First-principles data

With r²SCAN+rVV10, we obtain for a ferroelectric Pca2_1 HfO₂(001) film sandwiched between N-terminated MoN(0001) electrodes under short-circuit conditions (8 cation planes thick, NiAs-type MoN strained to fit the film, abrupt single-domain model, polarization counted from cubic fluorite, polarity named as it started, at the interface that the polarization points toward) (remark: not checked against measurements; the electrode is strained by up to 5.7%; the film didn't stay uniform, so its phase and any polarization are only the starting ones; an electrode reconstructed; the film reconstructed here) an areal density of contacts from the film's Hf to the electrode's Mo of 15.3 per nm², a shortest length of contacts from the film's Hf to the electrode's Mo of 2.98 Å and a mean length of contacts from the film's Hf to the electrode's Mo of 3.42 Å. With r²SCAN+rVV10, we obtain for an MFM capacitor at V = 0 (film: Pca21 Hf₀.₅Zr₀.₅O₂ (001), both electrodes: Mo (110)) (8 cation planes thick, ordered alloy, at -1% biaxial strain, bcc Mo strained to fit the film, abrupt single-domain model, polarization counted from cubic fluorite, at the interface that the polarization points toward) (remark: not checked against measurements) an areal density of contacts from the film's Hf to the electrode's Mo of 14.2 per nm², a shortest length of contacts from the film's Hf to the electrode's Mo of 2.87 Å and a mean length of contacts from the film's Hf to the electrode's Mo of 3.26 Å.